Task: estimate the rev-vdW-DF2 result for the transition state for diffusion of H into the stepped Rh(211) surface (the most weakly bound atom of an adsorbed layer of 15.5 H atoms/nm² (11 per cell), with the others left on the surface, between its most stable site up to 2.15 Å deep and that 2.15 to 4.3 Å deep).
Answer: vibrational wavenumber of H in the frozen host (lower of two modes normal to the path) 1566 1/cm and H vib. freq. (fixed host, higher of 2 modes ⊥ to path) 1579 1/cm